{"compound": "Pbca-HfO₂ (antipolar orthorhombic polymorph)", "system": "in-plane lattice fixed to the polar phase's (011) plane at -3% biaxial strain, most stable orientation of this phase", "method": "r2SCAN+rVV10", "remark": "not checked against measurements", "energy relative to the polar Pca21 film [meV per formula unit]": -24.4}